1. MgAl3(10-14) surface [R-3m]: r2SCAN surface formation energy 0.72 J/m²
2. SmInS3 [Pnma]: HSE06+D3 cell volume per atom 20.0 Å3/atom
3. silver metavanadate [R3c]: r2SCAN+U net magnetization 0.00 μB per atom
4. Sc5HfTi2N8 [C2/m], double counting: following, kelvin: 600, wavelength: 555: r2SCAN+DMFT at 600 K with no U on the anions, paramagnetic, from the conductivity under 0.5 eV DMFT plasma frequency from the optical conductivity below 0.5 eV 5.22 eV
5. (NH4)6Zn6RhF21 [R-3]: r2SCAN clamped-ion permittivity ε∞ computed with the r2SCAN functional 2.53
6. La2Nb12W3O37 [C2/m]: r2SCAN density 5.71 g/cm3, formation energy ΔEcp relative to the most competing phases 70 meV/atom, cohesive energy per atom 6.77 eV/atom, DOS(EF) 0.25 per eV per atom
7. CdGa2GeAs4 [I-42m]: HSE06 computed minimum vertical gap between the valence and conduction bands 0.91 eV
8. Sr6La2Al4O15 [Cc]: HSE06 computed minimum vertical gap between the valence and conduction bands 5.60 eV, density 5.03 g/cm3
9. ordered ScSe0.75S0.25(10-10) surface [P-3m1]: r2SCAN electron work function 3.24 eV
10. ScGa2Ge(1 1 2) surface [P4/mmm]: r2SCAN electron work function 4.05 eV
11. lead fluorosilicate(1 0 -1) surface [C2/c]: r2SCAN+rVV10 surface formation energy 0.37 J/m²
12. KV3Mo2O14 [Cm]: r2SCAN density 3.29 g/cm3, cohesive energy per atom 5.59 eV/atom
13. BeSiS3 [I-42d]: r2SCAN+rVV10 computed bandgap 3.02 eV
14. Zr4TiN5 [I4/m]: r2SCAN net magnetization 0.00 μB per atom
15. Zn4P2Te [Fd-3m]: r2SCAN+rVV10 net magnetization 0.00 μB per atom
16. AgSc2AsTe2 [R-3m]: r2SCAN+rVV10 density 6.11 g/cm3, formation energy ΔEcp relative to the most competing phases 26 meV/atom, cohesive energy per atom 4.41 eV/atom, DOS(EF) 0.07 per eV per atom